When AuCd7Ag16Si8O32 (P1) is calculated with r²SCAN (remark: the magnetic order is undecided), the largest atomic moment is 0.15 μB and the magnetisation is 0.01 T.